Computed values

Compound, Space group, Theory, Remark, ΔE_f [eV/atom]
ordered Sn0.2Ge0.1Si0.7, R3m, SOGGA, doubtful: it includes the strain energy of another functional's geometry, 0.11
CdZn4SeTe4, R3m, AM05, doubtful: it includes the strain energy of another functional's geometry, -0.43